First-principles data

When monoclinic ordered Sn₀.₂₅Ge₀.₂₅Si₀.₅O₂ (#5) is calculated with RPBE (remark: doubtful: it includes the strain energy of another functional's geometry), the enthalpy of mixing ΔH_mix from the C2221 end members GeSiO₄ and SnSiO₄ is 1.857 meV/atom.